[HISS] V_O near the a-ZrO2/a-SiO2 interface, site in the amorphous ZrO2 film, 0.6 Å off interface 2, bonds to 1 silicon and 2 zirconium (remark: one site in one model; one charge is only metastable; the glass itself may hold the carrier; the defect moves or rebonds away from this site; a nearby site is lower; a lower state of another sort isn't counted; a lower structure may be missing; the same calculation in HSE06 missed its lab check): +2/+1 trap level above the valence band edge of amorphous ZrO2 = 6.82 eV
[HISS] Al_Zr defect near the interface between amorphous ZrO2 and the amorphous Al2O3 beneath it, at a depth of 2.7 Å in amorphous ZrO2 from interface 1, 8-fold coordinated by O (remark: one site in one model; a metastable level in HSE06; includes a wider rearrangement of the stack; involves a charge at which the stack's own anions bond to each other; the same calculation in HSE06 missed its lab check): +1/0 trap level above the valence band edge of amorphous ZrO2 = 2.43 eV